{"compound": "zirconium boride ZrB2", "space_group": "P6/mmm", "system": "nickel diffusing by the vacancy mechanism, Zr sublattice, paired with V_Zr, rich limits at the elemental references or the onset of spontaneous vacancy formation, other compounds not considered", "method": "r²SCAN", "remark": "this method missed its lab check; may not be converged with the cell's size; an upper bound; a lower path may be missing; diffusion in real samples may be far faster", "Q with thermal equilibrium vacancies (Zr-rich limit) [eV]": 9.45, "Q with thermal equilibrium vacancies (B-rich limit) [eV]": 6.25}
{"compound": "a free-standing (110) film of 7 cation layers cut from tetragonal (P42/nmc) HfO2", "system": "indexed on a 3.6 × 3.6 × 5.2 Å cell, bare, held to its symmetry", "method": "HSE06 on r2SCAN+rVV10 geometries", "remark": "not checked against measurements", "total energy of the corresponding bulk phase relative to the bulk m-phase (P21/c) [meV per cation]": 154.7}
{"compound": "CO2 adsorbed on δ-Ni2Si(100) (b < a < c setting) with Ni termination", "method": "detailed balance with unit sticking on optB88-vdW//rev-vdW-DF2", "remark": "the same calculation in rev-vdW-DF2 missed its lab check on binding energies", "base-10 logarithm of the desorption rate constant in s⁻¹ at 200 °C": 12.1, "base-10 logarithm of the desorption rate constant in s⁻¹ at 300 °C": 12.7, "base-10 logarithm of the desorption rate constant in s⁻¹ at 400 °C": 13.1}
{"compound": "inward diffusion of H at the Al(111) surface", "system": "2.0 H atoms/nm², from its most stable site on the surface to that up to 2.15 Å deep", "method": "RPBE on rescaled rev-vdW-DF2 geometries", "overall barrier height excluding zero-point energy [eV]": 0.58}
{"compound": "gaseous NMe2", "system": "name: dimethylaminyl radical", "method": "ωB97M-V//ωB97X-D3(BJ)", "adiabatic electron affinity [eV]": 0.47}
{"compound": "molybdenum silicide Mo3Si", "space_group": "Pm-3n", "system": "free-standing (111) nanofilm (thickness 0.46 nm), 7-layer slab, Si-terminated on both sides", "method": "RPBE on rescaled r2SCAN geometries", "remark": "this method missed its lab check on elements' work functions", "Φ [eV]": 3.99}
{"compound": "4-layer stack of H-MoTe2 in AbA BaB AbA BaB stacking", "system": "registry given bottom first, anions in caps", "method": "r2SCAN+rVV10", "remark": "not checked against measurements", "avg. ESP at layer 2 atoms minus avg. ESP at layer 1 atoms (bottom-up numbering) [mV]": 6.6, "interlayer charge transfer (electrons moving from layer 1 up to layer 2) [×10¹² cm⁻²]": -0.12, "avg. ESP at layer 3 atoms minus avg. ESP at layer 2 atoms (bottom-up numbering) [mV]": 0.0, "interlayer charge transfer (electrons moving from layer 2 up to layer 3) [×10¹² cm⁻²]": 0.00, "avg. ESP at layer 4 atoms minus avg. ESP at layer 3 atoms (bottom-up numbering) [mV]": -6.6, "interlayer charge transfer (electrons moving from layer 3 up to layer 4) [×10¹² cm⁻²]": 0.12}
{"compound": "otherwise H-covered Si0.75Ge0.25(001)-2×1, strained to the lattice of Si (−1.0%)", "system": "reaction Ge2H6(g) → GeH3* + GeH3* (dissociative adsorption; GeH3 goes to the Ge atom and GeH3 to the Si atom) at the two atoms of one dimer (bare Si and bare Ge), 2.36 nm² cell", "method": "RPBE//r2SCAN+rVV10", "remark": "not checked against measurements; one random arrangement of the alloy", "E_ads before reaction (negative = bound) [eV]": 0.21, "reaction energy for the lowest-energy site found, from separated reactants to product [eV]": -1.49}